Computed values

rVV10 gives monoclinic Pt2GeO6 [C2/m, monoclinic] an average volume per atom of 12 Å³ per atom. PBEsol gives monoclinic SnMgSiO5 [Cc, monoclinic] a Debye characteristic temperature from elastic data of 561.0 K. r²SCAN predicts that TiGe [P-6m2] has an average volume per atom of 22 Å³ per atom. PET-OMat-S (machine-learned potential) predicts that monoclinic ordered LaCN2I0.5Br0.5 [Pm, monoclinic] has a VRH shear modulus G of 33.60 GPa, an E_Hill of 86.23 GPa, a maximum zone-centre phonon frequency ω_max of the modelled cell of 2018 1/cm, an E_mix (ref. LaCN2Br and LaCN2I, both P21/m) of 4.850 meV/atom, a polycrystalline Poisson's ratio ν (Hill average) of 0.283 and a longitudinal sound velocity vl (polycrystalline) of 4.624 km s⁻¹. PET-OMat-S (machine-learned potential) predicts that cubic Ag3CuBr4 [P-43m, cubic] has an aggregate shear-wave velocity VS of 1.011 km s⁻¹ and a Debye characteristic temperature from elastic data of 111.1 K. TASK predicts that tetragonal SnIrCa [P4/nmm, tetragonal] ((001) plane strained biaxially by +3%) has an electronic density of states near the Fermi level (within about 0.2 eV) of 0.526 states/eV per atom. PBEsol predicts that orthorhombic ordered Mg0.5Hg0.5S [Pmn21, orthorhombic] has a VRH shear modulus G of 16.81 GPa, an E_Hill of 45.99 GPa, a maximum zone-centre phonon frequency ω_max of the modelled cell of 347.5 1/cm, a polycrystalline Poisson's ratio ν (Hill average) of 0.368, a longitudinal sound velocity vl (polycrystalline) of 4.005 km s⁻¹ and an aggregate shear-wave velocity VS of 1.830 km s⁻¹. PET-OMat-S (machine-learned potential) gives orthorhombic Ga2Ru [Fddd, orthorhombic] (external pressure of 3 GPa) an average volume per atom of 14 Å³ per atom.